We ran r2SCAN+U on α-MoNiO4(11-1) (3 O termination above Mo, from the bulk band edges) and found that its ionisation energy is 7.96 eV.
When the (10-11) surface of La3RhO6 (R-3) (ending in half a plane of Rh over 2 O, from the bulk band edges) is calculated with r2SCAN, the ionisation energy is 4.48 eV.
When AlAg2BSe4(110) (I-4, tetragonal) (Se termination above AgB, from the bulk band edges) is calculated with r2SCAN, the ionisation energy is 5.75 eV.
We ran HSE06 on FeO(10-1) (C2/c, monoclinic) (FeO termination above FeO, from the bulk band edges) and found that its ionisation energy is 4.24 eV.
We ran HSE06 on MgCaOS(100) (Pca21, orthorhombic) (Mg termination above O, from the bulk band edges) and found that its ionisation energy is 5.54 eV.
We ran r2SCAN+rVV10 on PtSe2(001) (Pbca, orthorhombic) (Se termination above Pt, from the bulk band edges) and found that its ionisation energy is 5.17 eV.
We ran HSE06 on the (11-20) surface of BiGaF6 (R-3) (ending in F over 2 F, from the bulk band edges) and found that its ionisation energy is 9.51 eV.
When the (010) surface of MnSO3·3H2O (P21/c) (ending in O (out of O2H) over H, H, OH (out of O2H) and S, from the bulk band edges) is calculated with HSE06, the ionisation energy is 6.85 eV.
When Mn2CaP2(10-11) (P-3m1, trigonal) (Mn termination above P, from the bulk band edges) is calculated with r2SCAN, the ionisation energy is 3.82 eV.
We ran r2SCAN on Sr2NBr(0001) (R-3m, rhombohedral) (a half-occupied layer of Br termination above Sr, from the bulk band edges) and found that its ionisation energy is 5.27 eV.
We ran r2SCAN+rVV10 on ordered Mg0.6Hg0.4Se(1110) (I-4m2, tetragonal) (Mg3Hg2Se5 termination above Mg3Hg2Se5, from the bulk band edges) and found that its ionisation energy is 5.79 eV.
We ran r2SCAN on MoCa3O6(01-12) (R-3, rhombohedral) (CaO2 termination above Ca, from the bulk band edges) and found that its ionisation energy is 4.89 eV.